B2 CaCd (Pm-3m): theory against experiment

Lattice constant a: measured: 3.83 Å (bcc) | calculated: DFT-PBE 3.844 Å; DFT-r2SCAN 3.816 Å; DFT-PBEsol 3.77 Å